First-principles data

According to DFT (r2SCAN), AlTi3N2 MAX phase has a real part of the relative permittivity at 633 nm of -2.1 and an imaginary part of the dielectric constant at a wavelength of 633 nm of 23.
According to DFT (r2SCAN), trigonal strontium magnesium copper silicide SrMgCu2Si2 in P-3m1, No. 164 has a real part of the relative permittivity at 633 nm of 3.7 and an imaginary part of the dielectric constant at a wavelength of 633 nm of 8.0.
At the DFT (r2SCAN) level, ScZrS3 in P-6c2 shows a real part of the relative permittivity at 633 nm of 6.0 and an imaginary part of the dielectric constant at a wavelength of 633 nm of 2.6.
At the DFT (r2SCAN) level, monoclinic Y2Ni2Ir intermetallic in C2/c, No. 15 shows a real part of the relative permittivity at 633 nm of 1.0 and an imaginary part of the dielectric constant at a wavelength of 633 nm of 24.
According to DFT (r2SCAN), Ca2MgPd5Zn2 in P4/mbm has a real part of the relative permittivity at 633 nm of -8.7 and an imaginary part of the dielectric constant at a wavelength of 633 nm of 12.
At the DFT (r2SCAN) level, tetragonal scandium iridium silicide ScIr2Si2 in P4/nmm, No. 129 shows a real part of the relative permittivity at 633 nm of 1.7 and an imaginary part of the dielectric constant at a wavelength of 633 nm of 17.
At the DFT (r2SCAN) level, TiIrP in P21/m shows a real part of the relative permittivity at 633 nm of 8.9 and an imaginary part of the dielectric constant at a wavelength of 633 nm of 26.
According to DFT (r2SCAN), rhombohedral Y8As4P3S in R-3m, No. 166 has a real part of the relative permittivity at 633 nm of 10 and an imaginary part of the dielectric constant at a wavelength of 633 nm of 8.9.
At the DFT (r2SCAN) level, tetragonal ScGa intermetallic in P4/mmm, No. 123 shows a real part of the relative permittivity at 633 nm of 4.4 and an imaginary part of the dielectric constant at a wavelength of 633 nm of 16.
At the DFT (r2SCAN) level, monoclinic ScHfAu6 intermetallic in C2/m, No. 12 shows a real part of the relative permittivity at 633 nm of -3.1 and an imaginary part of the dielectric constant at a wavelength of 633 nm of 11.
According to DFT (r2SCAN), Mo2RuAl in Immm has a real part of the relative permittivity at 633 nm of 14 and an imaginary part of the dielectric constant at a wavelength of 633 nm of 26.
According to DFT (r2SCAN), orthorhombic Mg3Rh3Ga2 intermetallic in Immm, No. 71 has a real part of the relative permittivity at 633 nm of -3.1 and an imaginary part of the dielectric constant at a wavelength of 633 nm of 18.
According to DFT (r2SCAN), orthorhombic zirconium phosphide ZrP2 in Pnma, No. 62 has a real part of the relative permittivity at 633 nm of 15 and an imaginary part of the dielectric constant at a wavelength of 633 nm of 16.
According to DFT (r2SCAN), MgTi3N4 in Cmmm has a real part of the relative permittivity at 633 nm of 1.0 and an imaginary part of the dielectric constant at a wavelength of 633 nm of 2.8.
At the DFT (r2SCAN) level, hexagonal CoIn intermetallic in P6/mmm, No. 191 shows a real part of the relative permittivity at 633 nm of -1.5 and an imaginary part of the dielectric constant at a wavelength of 633 nm of 18.
At the DFT (r2SCAN) level, tetragonal FeRh4Ir4 intermetallic in I4/mmm, No. 139 shows a real part of the relative permittivity at 633 nm of -31 and an imaginary part of the dielectric constant at a wavelength of 633 nm of 40.
At the DFT (r2SCAN) level, cubic HfPdZnIn intermetallic in F-43m, No. 216 shows a real part of the relative permittivity at 633 nm of -0.47 and an imaginary part of the dielectric constant at a wavelength of 633 nm of 16.
According to DFT (r2SCAN), hexagonal Mg2NiSn intermetallic in P63/mmc, No. 194 has a real part of the relative permittivity at 633 nm of 1.7 and an imaginary part of the dielectric constant at a wavelength of 633 nm of 26.
According to DFT (r2SCAN), orthorhombic MoCrNiRh intermetallic in Pmmm, No. 47 has a real part of the relative permittivity at 633 nm of 1.6 and an imaginary part of the dielectric constant at a wavelength of 633 nm of 46.
According to DFT (r2SCAN), La2CoGaSn in P4/mmm has a real part of the relative permittivity at 633 nm of 0.96 and an imaginary part of the dielectric constant at a wavelength of 633 nm of 16.
At the DFT (r2SCAN) level, tetragonal iron antimonide FeSb2 in I4/mcm, No. 140 shows a real part of the relative permittivity at 633 nm of -5.0 and an imaginary part of the dielectric constant at a wavelength of 633 nm of 36.
At the DFT (r2SCAN) level, tetragonal TiPd2 intermetallic in I4/mmm, No. 139 shows a real part of the relative permittivity at 633 nm of 15 and an imaginary part of the dielectric constant at a wavelength of 633 nm of 21.
According to DFT (r2SCAN), InMo6S8 in R-3 has a real part of the relative permittivity at 633 nm of 7.2 and an imaginary part of the dielectric constant at a wavelength of 633 nm of 14.
At the DFT (r2SCAN) level, Mg2In9Bi in P4/mmm shows a real part of the relative permittivity at 633 nm of -41 and an imaginary part of the dielectric constant at a wavelength of 633 nm of 20.
According to DFT (r2SCAN), Sc4CoCu2Zn in R-3m has a real part of the relative permittivity at 633 nm of -0.15 and an imaginary part of the dielectric constant at a wavelength of 633 nm of 11.
At the DFT (r2SCAN) level, orthorhombic ScRuAl intermetallic in Pnma, No. 62 shows a real part of the relative permittivity at 633 nm of 2.3 and an imaginary part of the dielectric constant at a wavelength of 633 nm of 22.
At the r2SCAN+rVV10 level, monoclinic barium indium lead phosphide Ba2InPbP in P21/m, No. 11 shows a real part of the relative permittivity at 633 nm of 6.8 and an imaginary part of the dielectric constant at a wavelength of 633 nm of 12.
At the DFT (r2SCAN) level, VFe2 in I4/mmm shows a real part of the relative permittivity at 633 nm of 7.0 and an imaginary part of the dielectric constant at a wavelength of 633 nm of 22.
At the DFT (r2SCAN) level, hexagonal iridium oxide IrO3 in P6322, No. 182 shows a real part of the relative permittivity at 633 nm of -4.9 and an imaginary part of the dielectric constant at a wavelength of 633 nm of 12.
According to DFT (r2SCAN), tetragonal lanthanum palladium antimonide La2Pd2Sb in P4/mbm, No. 127 has a real part of the relative permittivity at 633 nm of 0.54 and an imaginary part of the dielectric constant at a wavelength of 633 nm of 16.
At the DFT (r2SCAN) level, monoclinic barium ruthenium boride Ba2Ru3B5 in C2, No. 5 shows a real part of the relative permittivity at 633 nm of 8.5 and an imaginary part of the dielectric constant at a wavelength of 633 nm of 14.
According to DFT (r2SCAN), cubic ordered VW0.5Mo0.5 in Fm-3m, No. 225 has a real part of the relative permittivity at 633 nm of 0.06 and an imaginary part of the dielectric constant at a wavelength of 633 nm of 27.